Computed values

With r2SCAN + SOC, we obtain for conduction electrons in TlSbP2S6 [No. 4] a 300 K Seebeck coefficient when doped to 1e+18 carriers per cubic centimeter of -560 μV/K, a 300 K Seebeck coefficient when doped to 1e+19 carriers per cubic centimeter of -364 μV/K, a 300 K Seebeck coefficient when doped to 1e+20 carriers per cubic centimeter of -188 μV/K and a 300 K Seebeck coefficient when doped to 1e+21 carriers per cubic centimeter of -74 μV/K.